Computed values

r2SCAN+rVV10 run on Pr2O2Te (I4/mmm) finished: density = 6.78 g/cm³, energy above competing phases = -185 meV/atom
DFT-HSE06 run on MnGe7O16 (Cmmm) finished: largest atomic moment = 2.59 μB, magnetisation = 0.00 T, lead of parallel spins over the best other order = -2 meV per magnetic atom
DFT-HSE06 run on Sb2TeSe2 (Pnma) finished: calculated least direct gap = 1.44 eV
DFT-r2SCAN run on TlGaO3 (P6_3/mmc) (remark: without LO-TO splitting) finished: top optical phonon = 641 cm⁻¹
DFT-r2SCAN run on Cu2MgSnS4 (I-42m) finished: bulk modulus = 71 GPa
DFT-r2SCAN run on BeAl2Ta2O9 (Cc) finished: shear modulus = 102 GPa, Young's modulus = 261 GPa
Boltzmann transport at a constant relaxation time (r2SCAN's bands fitted to HSE06's, with spin-orbit coupling) run on titanite-type CaGe2O5 (C2/c) finished: ratio of the best axis's peak power factor with electrons at 600 K to the worst axis's at that doping = 1.1, ratio of the best axis's peak power factor with holes at 600 K to the worst axis's at that doping = 5.8, complexity factor with 10²¹ holes per cm³ at 600 K = 1.1
DFT-r2SCAN run on ScHfPS2 (P3m1) finished: calculated band gap = 0.42 eV
DFT-HSE06 run on VW6O12 (R3) finished: calculated band gap = 1.17 eV
Boltzmann equation in PET-MAD, on a structure that the potential relaxed and DFT didn't run on CsCu3O2 (P-3m1), temperature: 300 finished: share of the lattice thermal conductivity that is tunnelling between modes at 300 K by the Boltzmann equation in a learned potential = 11.00 %, share of the heat-carrying phonons' scattering that is by four-phonon collisions at 300 K by the Boltzmann equation in a learned potential = 20.0 %, free path beyond which half of the heat is carried at 300 K by the Boltzmann equation in a learned potential = 3.3 nm, lattice thermal conductivity along a at 300 K by the Boltzmann equation in a learned potential = 1.48 W/(m K), lattice thermal conductivity along b at 300 K by the Boltzmann equation in a learned potential = 1.48 W/(m K), lattice thermal conductivity along c at 300 K by the Boltzmann equation in a learned potential = 0.58 W/(m K)
DFT-r2SCAN run on Bi6Mo2TeO18 (P-1), nonmagnetic calculation finished: density = 8.60 g/cm³, cohesive energy = 4.45 eV/atom
DFT-r2SCAN run on Zr4CN (I4_1md) finished: volume = 16.7 Å³ per atom
DFT-r2SCAN run on rhombohedral Ba2BiSbO6 finished: net moment = 0.00 μB per atom
strained cells' levels (r2SCAN, without spin-orbit coupling) run on ordered InSb0.5P0.5 (I-42d) finished: electrons' deformation potential = 6.9 eV
DFT-r2SCAN run on CsAuZn (R-3m), (01-12)-oriented surface finished: surface energy = 0.32 J/m²
DFT-r2SCAN run on BeAlSiO3N (P2_1/m), temperature: 300, grain: 20 finished: lattice thermal conductivity in its best direction at 300 K by the Boltzmann equation in r2SCAN = 126.52 W/(m K), mean lattice thermal conductivity with one isotope of each element at 300 K by the Boltzmann equation in r2SCAN = 79.34 W/(m K), share of the heat-carrying phonons' scattering that is by four-phonon collisions at 300 K by the Boltzmann equation in r2SCAN = 3.0 %, free path beyond which half of the heat is carried at 300 K by the Boltzmann equation in r2SCAN = 105.7 nm, lattice thermal conductivity along a at 300 K by the Boltzmann equation in r2SCAN = 52.57 W/(m K), lattice thermal conductivity along b at 300 K by the Boltzmann equation in r2SCAN = 126.52 W/(m K)
r2SCAN with spin-orbit coupling, by independent particles and with the shift to HSE06's gap, where absorption reaches 1 per μm run on Na16In4GeTe12 (I23), gap: HSE06, wavelength: 248, thickness: 500 finished: photon energy at which absorption reaches 1 per μm with spin-orbit coupling = 1.70 eV
r2SCAN with spin-orbit coupling run on Ir3Ge7 (Im-3m) finished: inversion energy by r2SCAN (negative if inverted) = -0.26 eV
DFT-r2SCAN run on Cd2ZnI6 (Ccce) finished: bulk modulus = 9 GPa
DFT-HSE06 run on Cs3InBiAs (Ima2) finished: calculated band gap = 0.89 eV
DFT-r2SCAN run on Be3Nb2N4 (P-3m1) finished: density = 5.76 g/cm³, energy above competing phases = 24 meV/atom, cohesive energy = 6.06 eV/atom, states at Fermi level = 0.05 per eV per atom
r2SCAN+U run on TlCuO (I4_1/acd) finished: bulk modulus = 35 GPa
DFT-r2SCAN run on KTlZnSiTe4 (I222), (130) surface finished: surface energy = 0.27 J/m²
r2SCAN+rVV10 run on Ba8Au4AsP3 (Pm-3m) finished: net moment = 0.00 μB per atom
r2SCAN+U run on LiMnF3 (Pnma) finished: shear modulus = 36 GPa, Young's modulus = 92 GPa
Meep, on r2SCAN with the gap of HSE06 run on monoclinic wolframite ScNbO4 finished: efficiency of a flat lens's zone at 365 nm = 77 %
r2SCAN+D4 run on Sc2ZrN2 (P-3m1) finished: energy of formation = -1.75 eV per atom
DFT-HSE06 run on LaGd4Y3O8Te2F4 (Amm2) finished: calculated band gap = 2.13 eV
DFT-r2SCAN run on CuBe2BSe4 (I-42m) finished: shear modulus = 56 GPa, Young's modulus = 139 GPa
r2SCAN+U run on MoO3 (C2) finished: shear modulus = 38 GPa, Young's modulus = 81 GPa
DFT-r2SCAN run on LiZn5N4 (P-42m) finished: energy of formation = 0.11 eV per atom
DFT-r2SCAN run on Ge(SeO3)2 (P-3) finished: electronic permittivity by r2SCAN = 3.52